{"compound": "individual tungsten adatom on a two-monolayer pseudomorphic iridium film on Rh(111)", "method": "PBEsol", "remark": "the added element's arrangement is assumed", "adatom–Ir bond length (shortest) at the lowest-barrier diffusion transition state [angstrom]": 2.29, "z_TS − z_top(clean) for the lowest-barrier hop [angstrom]": 1.79, "q_Bader at the saddle point of the easiest hop [e]": 0.77, "absolute Hirshfeld spin moment of the adatom at the saddle point of the easiest hop [μB]": 0.00}
{"compound": "a single Mg adatom at an A step (with a square microfacet) of Ir(111)", "method": "r2SCAN+rVV10", "shortest distance to an Ir atom at the bottom of the step [angstrom]": 2.69, "Bader charge at the step's foot [e]": 1.53, "magnitude of the Hirshfeld-partitioned spin moment at the step foot [μB]": 0.00}